Computed values

Q: What does r2SCAN give for a Ge dangling bond (backed by two O and one Ge) with added H near the interface of GeO2 on Ge(001) (model 2) (1.2 Å into the amorphous GeO2 from interface 1) (remark: one site in one model; a lower structure may be missing; not checked against measurements)?
A: The binding energy referenced to interstitial hydrogen 8.6 Å inside the germanium (positive when bound, Fermi level at the germanium valence band edge) is 1.99 eV, the E_b (relative to H_i at 8.6 Å depth in Ge, E_F = E_V + E_g/2 of Ge, positive if bound) is 2.26 eV and the energy released on capture of an interstitial H atom from 8.6 Å inside the Ge (E_C − E_F = 0 in Ge) is 2.26 eV.